Computed values

At the r²SCAN+D3(BJ)-ATM level, lutetium bismuth telluride (Lu2BiTe) [C2/m] shows a volume of 28 Å³/atom.